Calculated properties

## Si(100) (2×1) reconstructed surface with every dimer atom capped by one Cl, reaction SiH3Cl → SiH3* + Cl* (opening one of the surface's Si-Si bonds), A = 1.18 nm² per cell
r²SCAN+rVV10 results
remark: this method missed its lab check on barriers
activation barrier (from the adsorbed state): 2.88 eV
transition-state energy (relative to the separated reactants): 2.69 eV

## amorphous SiO2 with 4.1 OH per nm², reaction O-H* + SiMe3(NHSiMe3) → O-SiMe2(NHSiMe3)* + CH4 (first ligand exchange), 1.45 nm² cell
r²SCAN+rVV10 results
remark: this method missed its lab check on barriers; one patch of a glass that a learned potential made
activation barrier (from the adsorbed state): 1.55 eV
transition-state energy (relative to the separated reactants): 0.35 eV
reverse barrier (from the adsorbed products): 2.46 eV
overall barrier (largest rise from any state to a later one, desorption included): 1.55 eV

## fluorinated (-111) surface of monoclinic HfO2 with 18.3 F atoms per nm², ligand transfer F* + HCl → Cl* + HF, which hands Cl to a top Hf atom (originally bonded to 5 F and 3 O), surface area of 1.31 nm² per cell
rev-vdW-DF2//r²SCAN+rVV10 results
remark: r2SCAN+rVV10 missed its lab check on barriers; no saddle was found; the ligand ends on another atom; the starting site has a lower form; the surface is metastable, as it has a lower form
activation barrier (from the adsorbed state): 0.73 eV

## amorphous Si3N4 with 4.3 × 10¹⁴ F/cm² and 4.3 × 10¹⁴ NH/cm², etch step (*N)2SiF2 + HCl(g) → (*N)SiClF2 + *NH (HCl breaking the Si-N back bond; once the site has reacted with 1 HF), at the Si atom initially bonded to two F (1.58, 1.58 Å) and two N (1.72, 1.74 Å), 1.72 Å bond cleaved, 1.16 nm² surface cell
HSE06-D3(BJ)//r²SCAN+rVV10 results
remark: r2SCAN+rVV10 missed its lab check on barriers; its edge-sharing tetrahedra may be unusually reactive; one patch of a glass that a learned potential made; one site of one small amorphous model; the surface is metastable, as it has a lower form
activation barrier (from the adsorbed state): 1.10 eV
transition-state energy (relative to the separated reactants): 0.75 eV
reverse barrier: 1.02 eV

## Si0.5Ge0.5(001)-(2×1), H-covered, reaction H* + H* → H2(g) (recombinative desorption) at the two atoms of one dimer (Si-H and Si-H), A = 2.46 nm² per surface cell
r²SCAN+rVV10 results
remark: this method missed its lab check on barriers; one random arrangement of the alloy
activation barrier: 2.66 eV
reverse barrier (from the adsorbed products): 0.54 eV

## (0001) surface of rhenium carrying 3.8 Cl per nm² on the terrace, etch step *ReCl4 + *Cl → ReCl5(g) (the Re is an adatom, and takes Cl from the terrace), surface area of 1.05 nm² per cell
rev-vdW-DF2//r²SCAN+rVV10 results
remark: not checked against measurements; a higher saddle may lie on the way
activation barrier: 0.60 eV
reverse barrier (from the adsorbed products): 0.20 eV

## (110) surface of molybdenum carrying 0.9 F per nm² on the terrace, etch step *MoO2F + *F → MoO2F2(g) (the Mo is an adatom, and takes F from the terrace), surface area of 1.12 nm² per cell
r²SCAN+rVV10 results
remark: not checked against measurements
activation barrier: 0.75 eV
reverse barrier (from the adsorbed products): 0.17 eV
overall barrier (largest rise from any state to a later one, desorption included): 4.90 eV

## α-phase Al2O3(0001) surface after hydroxylation, with an areal density of bridging OH of 15.3 nm⁻², reaction O-H* + O-SiH3* → (O)2SiH2* + H2 (later ligand exchange; following O-H* + SiH3(NiPr2) → O-SiH3* + HNiPr2; the grafted Si is bonded to one O of the surface), A = 1.37 nm² per surface cell
r²SCAN+rVV10 results
remark: this method missed its lab check on barriers
activation barrier: 1.37 eV
reverse barrier (from the adsorbed products): 1.70 eV